CoAl3 (space group Pm-3m, cubic), (111) slab, 13.0 Å slab
functional: PBEsol
work function: 4.34 eV

TiSi (space group Cmmm, orthorhombic), (010) slab, 14.6 Å slab
functional: PBE
theoretical band gap: 0.00 eV
lab value: bulk TiSi (Pnma): band gap = 0 eV (metallic, no gap)

AgIn, (100) film, about 12 Å thick ({101} on the underlying tetragonal axes), with Au for the outermost In
functional: PBE
work function: 4.37 eV

Sc3AlN4 (space group R-3m, rhombohedral), (11-20) slab, 7.8 Å slab
functional: PBE
surface energy: 2.62 J/m2

AuCu3-type ScIn3 (space group Pm-3m, cubic), neutral In-site vacancy (V_In), Sc-rich environment, 32 atoms per supercell
functional: PBEsol
formation energy: 0.18 eV

Zr3N4 (space group I41/amd, tetragonal), substitutional Si impurity at the N site (Si_N), 1/16 substitution
functional: PBEsol
remark: doubtful: it includes the strain energy of another functional's geometry
substitution energy: 4.41 eV

Cd4Te3Se (space group P-43m)
functional: PBE
density: 5.453 g/cm³
mean distance to the nearest neighbour: 2.776 Å
lattice constant a: 6.523 Å
mean distance from Se to its 4 nearest neighbours: 2.726 Å
mean distance from Te to its 4 nearest neighbours: 2.859 Å

W2Ag (space group P-3m1, trigonal), (11-20) slab, 4.6 Å slab
functional: SevenNet-l3i5 (machine-learned potential)
surface energy: 2.53 J/m2

La3Pb7 (space group Cmmm)
functional: r2SCAN
formation energy: -0.64 eV/atom

NaLiGaH2 (space group I4mm), Zn substituting for Ga, 1 in 5
functional: rSCAN
density of states within about 0.4 eV of the Fermi level: 0.105 states/eV per atom

rhombohedral AlBSb$_2$ (space group No. 160), B-site Zn, 1 in every 7 substituted
functional: PBE
substitution energy: -1.79 eV

InGaS2 (space group P63mc, hexagonal), nanosheet, layer count 4
functional: optB88-vdW
theoretical smallest direct gap: 0.860 eV

CdGeO3 (space group R-3c, rhombohedral), substitutional Ga impurity at the Ge site (Ga_Ge), 1/8 substitution
functional: PET-OMat-S (machine-learned potential)
substitution energy: 0.20 eV

Pt3In7 (space group Im-3m)
functional: PBEsol
lattice constant a: 9.448 Å
lab value: a = 9.435 Å (D8f)

InGa4P5 (space group Cm, monoclinic), (010) slab, 5.8 Å slab
functional: r2SCAN
electron affinity: 4.85 eV

K3SbSe4 (space group R3c, rhombohedral), substitutional Cl impurity at the Se site (Cl_Se) (4-fold site), 1/16 substitution
functional: HSE06@PBE
remark: doubtful
theoretical widest gap near the Fermi level: 0.873 eV

WS2, nanosheet
functional: r2SCAN
electron affinity: 3.80 eV

Bi3Sb (space group Cm, monoclinic), (010) slab, 9.1 Å slab
functional: PBEsol
remark: doubtful: it includes the strain energy of another functional's geometry
surface energy: 0.40 J/m2

RbAsF6 (space group R-3, rhombohedral), (11-20) slab, 11.7 Å slab
functional: RPBE
electron affinity: 4.14 eV

β-Si3N4, substitutional Al impurity at the Si site (Al_Si), 1/12 substitution
functional: PBEsol
remark: doubtful: it includes the strain energy of another functional's geometry
substitution energy: 1.53 eV

ScGaN2 (space group P3m1, trigonal), (11-20) slab, 5.0 Å slab
functional: PBEsol
mean distance to the nearest neighbour: 1.930 Å
distance between the film's outermost nuclei: 3.471 Å
shortest distance between two atoms: 1.857 Å

Al3BiAsSb (space group P3m1, trigonal), (11-20) slab, 8.6 Å slab
functional: r2SCAN+rVV10
theoretical band gap: 0.96 eV

GaBSb2 (space group P3m1, trigonal), (11-20) slab, 7.9 Å slab
functional: PBEsol
mean distance to the nearest neighbour: 2.346 Å
distance between the film's outermost nuclei: 7.077 Å
shortest distance between two atoms: 2.224 Å

MoSiC2 (space group P63mc), Ga substituting for Si, 1 in 8
functional: PBE
density of states within about 0.4 eV of the Fermi level: 0.436 states/eV per atom

Hg2SSe (space group P3m1, trigonal), (11-20) slab, 6.5 Å slab
functional: PBE+D4
theoretical smallest direct gap: 1.191 eV

Li3PSe4 (space group I-42m, tetragonal), (100) slab, 11.9 Å slab
functional: PBE
ionization potential: 5.33 eV

Ag9In2Sn (space group P2/m, monoclinic), substitutional Li impurity at the Ag site (Li_Ag) (site 4 of 4), 1/18 substitution
functional: r2SCAN
density of states within about 0.4 eV of the Fermi level: 0.280 states/eV per atom

wurtzite CdTe (space group P63mc), Cl substituting for Te, 1 in 18
functional: PBE
lattice constant a: 4.695 Å
lattice constant c: 7.622 Å
mean distance from the doped site to its 4 nearest neighbours: 2.910 Å
change in volume per atom: 0.325 %

IrAuIn4 (space group R-3m, rhombohedral), (11-20) slab, 6.9 Å slab
functional: PBE
density of states within about 0.2 eV of the Fermi level: 0.564 states/eV per atom

In2AlP3 (space group P3m1, trigonal), (11-20) slab, 6.1 Å slab
functional: PBEsol
electron affinity: 4.82 eV

Fe2Co2Ni (space group C2/m, monoclinic)
functional: MEAM (force field)
volume: 11.5 Å³/atom

Al3InAs4 (space group P-43m, cubic)
functional: LDA
highest zone-centre vibration of the computed cell: 366.0 cm⁻¹